DFT results

Task: estimate the rev-vdW-DF2//r²SCAN+rVV10 result for the reaction B-O-H* + Hf(NMe2)4 → B-O-Hf(NMe2)3* + HNMe2 (next cycle's ligand exchange; following O-H* + BCl3 → O-BCl2* + HCl and then O-BCl2* + H2O → O-BCl(OH)* + HCl and then O-BCl(OH)* + H2O → O-B(OH)2* + HCl; the grafted B is bonded to one O of the surface) on alpha-cristobalite SiO$_{2}$ (101) surface, single silanol coverage 4.9 /nm² (1.63 nm² cell) (remark: not checked against measurements).
Answer: adsorption energy before reaction, E(adsorbed) − E(separated) -1.70 eV, energy of reaction between isolated reactants and isolated products -0.90 eV, reaction energy from separated reactants to separated products, best site found -1.22 eV, ΔE$_{rxn}$ from the separated reactants to the adsorbed products, prior to desorption -2.53 eV and desorption energy of the volatile product 1.63 eV

Task: estimate the ωB97M-V//r²SCAN+rVV10 with a CCSD(T) cluster correction result for the etch step (*Si)2Si(OH)2 + HF(g) → (*Si)SiF(OH)2 + *SiH (HF breaking the Si-Si back bond; once the site has reacted with 1 H2O) on dimer-reconstructed Si(100)-(2×1) surface with each dimer atom capped by one H (1.18 nm² cell) (remark: not checked against measurements).
Answer: E$_{ads}$ of the reactant prior to reaction (more negative = stronger binding) -0.39 eV and reaction energy relative to the separated reactants -1.29 eV